1. TlIn5S6 (No. 11): AMSET without the carriers' screening of phonons (r2SCAN's bands fitted to HSE06's, with spin-orbit coupling) share of polar phonons in the pure crystal's scattering of holes at 600 K 97 %, ratio of the best axis's peak power factor with holes at 600 K by AMSET to the worst axis's at that doping 3.5, peak power factor with holes at 600 K by AMSET along the best axis 3.5 μW/(cm K²), conductivity with 10¹⁹ holes per cm³ at 600 K by AMSET 18 S/cm, mobility with 10¹⁹ holes per cm³ at 600 K by AMSET 11 cm²/(V s)
2. YPd12Bi3 (No. 123): r²SCAN bulk modulus 140 GPa